DFT results

Calculations on double perovskite Ca<sub>2</sub>ScTaO<sub>6</sub> with r²SCAN+U+rVV10 yield a calculated E<sub>g</sub>^dir of 4.34 eV.
With a learned potential (on structures that it relaxed and DFT didn't), we obtain for triclinic Fe<sub>15</sub>O<sub>16</sub> in P1, No. 1 (ion: Cu, by: interstitial, directions: 1) a MLIP migration barrier of interstitial Cu along the lowest-energy path of 3.026 eV.
Calculations on a (021)-oriented orthorhombic MgNiIn<sub>4</sub> surface in Cmcm, No. 63 (spin-paired calculation) with r2SCAN meta-GGA yield a surface energy of 0.66 J/m².
Calculations on RuIr2 in Immm with r2SCAN meta-GGA yield a formation energy per atom of -0.04 eV atom⁻¹.
With r2SCAN meta-GGA, we obtain for the (102) surface of BaCaMg2P2F2 in P4/nmm a surface energy of 0.75 J/m².
Calculations on the (111) surface of Co21Al2B6 in Fm-3m with RPBE yield an oxygen adsorption energy calculated with the RPBE functional of -0.36 eV.
With r²SCAN+rVV10, we obtain for wurtzite LiI a bulk elastic modulus of 17 GPa. In experiments on LiI (NaCl structure, Fm-3m), the bulk modulus is 19.16 GPa (298 K, from single-crystal elastic constants).
Calculations on interstitial Ga in In2SnS in I-42d with the study of a defect (r²SCAN+rVV10, against HSE06's band edges) yield an E<sub>form</sub> (mid-gap Fermi level, growth conditions favoring the defect) of 1.01 eV and a ΔE<sub>f</sub> of the interstitial (E<sub>F</sub> at mid-gap, μ of the pure element) of 0.93 eV.
With r2SCAN meta-GGA, we obtain for LiGd5 in Pmma a volumetric mass density of 6.96 g/cm^3, a decomposition energy ΔE<sub>d</sub> (compound minus competing phases) of 79 meV atom⁻¹, a cohesive energy per atom of 3.54 eV atom⁻¹ and a D(E<sub>F</sub>) of 0.94 per eV per atom.
Calculations on tetragonal Ti<sub>3</sub>Pd in P4/mmm, No. 123 (spin-paired calculation) with r2SCAN meta-GGA yield a formation energy per atom of -0.23 eV atom⁻¹.
With r2SCAN meta-GGA, we obtain for monoclinic LuMoO<sub>4</sub> in P2/c, No. 13 an average volume per atom of 11.7 Å³/atom.
Calculations on CaMg3Zn12Te16 in I-4m2 with HSEsol yield a calculated band gap with SOC of 2.01 eV, a volumetric mass density of 5.13 g/cm^3 and a decomposition energy ΔE<sub>d</sub> (compound minus competing phases) of 46 meV atom⁻¹.
Calculations on a (010)-oriented orthorhombic Nb<sub>4</sub>O<sub>5</sub> surface in Cmmm, No. 65 with r2SCAN meta-GGA (remark: on (010), next to Nb) yield a r2SCAN activation energy for H<sub>2</sub> dissociation from the gas phase of 0.769 eV, a dissociation barrier of adsorbed H<sub>2</sub> (r2SCAN) of 0.97 eV, an E<sub>TS</sub> for H<sub>2</sub> dissociation in r2SCAN of 0.77 eV and a DFT-r2SCAN energy of side-by-side H<sub>2</sub> dissociation products of 0.66 eV.
With r²SCAN+rVV10, we obtain for hexagonal La<sub>2</sub>NiSb<sub>2</sub> in P6<sub>3</sub>/mmc, No. 194 a particle elongation (Gibbs–Wulff construction) of 1.01, an equilibrium morphology flatness of 1, a largest {hkl} Wulff area fraction of 45 %, a weighted surface energy γ̄ (Wulff shape) of 1.04 J/m², a formation energy ΔE<sub>f</sub> for a 5 nm crystallite of -0.942 eV atom⁻¹ and a sphericity of the Wulff shape of 0.95.
With r2SCAN meta-GGA, we obtain for a (110)-oriented tetragonal KNa<sub>2</sub>CuO<sub>2</sub> surface in I4mm, No. 107 a surface energy of 0.49 J/m².
With HSE06 hybrid DFT, we obtain for a neutral O vacancy in NaGaGe2O6 in C2/c a vacancy-induced change in total magnetic moment of 0.00 μB.